Simulation summary

Task: estimate the PBE result for monoclinic PtIrSi2 in P21/m, No. 11 ((010)-plane biaxial strain: +0.5%).
Answer: DOS within ~0.2 eV of EF 0.132 states/eV per atom

Task: estimate the PBEsol result for rhombohedral AlInO3 in R32, No. 155 (uniaxial [0001] strain of +2.25%) (remark: doubtful).
Answer: reciprocal of the direction-averaged inverse hole effective mass 1.679 m0

Task: estimate the LDA result for a sheet of zirconium disulphide (ZrS2) (uniaxial strain of +4% parallel to the shortest primitive vector, no Poisson relaxation).
Answer: strain energy per atom 13.19 meV per atom and σ2D (uniaxial, tensile positive) 2.924 N/m

Q: What does PET-OMat-S (machine-learned potential) give for tetragonal Cd2K5As3 in I4/mmm, No. 139?
A: The mean atomic volume is 31.5 Å³/atom.

Q: What does PBE+D3(BJ) give for trigonal ordered WS1.5Se0.5 in P3m1, No. 156?
A: The a-axis length is 3.184 Å, the lattice parameter c is 12.29 Å, the D_calc is 8.352 g/cm^3 and the mean nearest-neighbour (NN) spacing is 2.430 Å.

Q: What does vdW-DF2 give for YInAl2N4 in Cm?
A: The effective mass of electrons is 0.22 m0.

Task: estimate the PET-OMat-S (machine-learned potential) result for tetragonal SnTiCa2O6 in P4/mmm, No. 123.
Answer: mean atomic volume 12.6 Å³/atom

Task: estimate the PET-MAD-S 1.6+D3(BJ) (machine-learned potential) result for YSc3Al4N8 in R-3m.
Answer: formation energy from the elements -1.78 eV/atom